DFT results

## amorphous phase of InGaZnO₄ (3 K/ps quench), Zn atom (bonded to 4 O; 2.12 Å from the defect) at an O vacancy (charge +2; the missing O was bonded to 1 Ga and 2 Zn; nearest metals Ga at 2.0 Å, Zn at 2.1 Å, Zn at 2.7 Å, Ga at 3.1 Å and Ga at 3.1 Å)
HSE06 on r2SCAN geometries results
remark: such values missed their lab check; a learned potential made the glass; the structure isn't a minimum in HSE06; includes a lasting rearrangement of the glass; the sign means little, as η is near 1
C_Q (e²qQ/h) of ⁶⁷Zn: 14.9 MHz

## gaseous diethylzinc (ZnEt2), Zn atom (bonded to 2 C), isolated molecule
PBEsol ΔSCF on r2SCAN+rVV10 geometries results
remark: its lab check passed, but lacked some of these elements; its calibration, in a metal, may not carry over
Zn 2p3/2 ionization potential (IP, relative to vacuum, aligned to one experimental line): 1028.37 eV

## gas-phase reaction MoO2Br2 + SiF(OSiH3)3 → MoO2BrF + SiBr(OSiH3)3, second reactant: a molecular model of a fluoride; surface modeled: silica
PW6B95-D3(BJ)//ωB97X-D3(BJ) results
remark: not checked against measurements
enthalpy barrier at 298 K with respect to the free reactants on the singlet potential energy surface: 96.8 kJ/mol

## the aqueous cleavage of the In-O bond of In(OH)2(H2O)-OIn(OH)2(H2O) (a cluster model of In2O3) by two HF, 3 further explicit waters, etchant at 1 mol/L, its parts already together, a path on which the metal first binds the new group
ωB97M-V/C-PCM//B3LYP-D4 results
remark: this method missed its lab check; includes the metal's uptake of water; the metal may hold too few waters; forms with a further bridge, which can be much lower, were left out
complexation free energy at 25 °C (reactant complex minus separated reactants): -82.4 kJ/mol
ΔG_TS1 referenced to the separate reactants (In–F bond making and H transfer, T = 25 °C): -71.2 kJ/mol
Gibbs energy with respect to the infinitely separated reactants of the intermediate with the bond intact and a new group other than water coordinated to the metal at 25 °C: -127.4 kJ/mol
G(TS2) − G(separated reactants) for the In–O bond-breaking step at 25 °C: -81.7 kJ/mol
ΔG(separated reactants → product complex) at 25 °C: -99.0 kJ/mol

## monoclinic ZrO₂ (P2₁/c, monoclinic), tellurium-on-oxygen substitution, on O bonded to 3 Zr at 2.09 Å on average, magnetization 0 μB per cell at charge +8 and 1 μB per cell at charge +7
HISS results
remark: it has rearranged away from the named sites; one charge is never the lowest (negative U); an unsure charge correction; one vibration describes it poorly; the host also self-traps holes; such barriers missed their lab check, and real ones can be far lower
classical barrier to hole trapping by the defect in charge state +7, from configuration-coordinate curves: 0.00 eV
Marcus barrier for hole capture in charge state +7: 0.00 eV

## NiCl₂ (10-14) with one NiCl₂ unit added, reaction Ni* + Cl* + CH4(g) → Ni(CH3)* + HCl(g) at the added Ni atom (originally bonded to 4 Cl), surface area of 1.44 nm² per cell
rev-vdW-DF2//r2SCAN+rVV10 results
remark: not checked against measurements; another spin state is close in energy
reaction energy ΔE for taking up the ligand: 0.90 eV

## reaction Mo(N(CH3)2)2* + H* → Mo(N(CH3)2)* + HN(CH3)2* on Si-terminated hexagonal MoSi2(10-11)
RPBE//rev-vdW-DF2 results
remark: a lower path, on which other bonds change too, may exist
energy barrier measured from the isolated adsorbed reactants: 1.34 eV

## MgCp2 adsorbed on Si(100)-(2×1), with one Cl on each dimer atom, coverage 0.85 per nm², intact
rev-vdW-DF2//r2SCAN+rVV10 results
remark: not checked against measurements
adsorbate binding energy E_b (more negative = stronger binding): -0.43 eV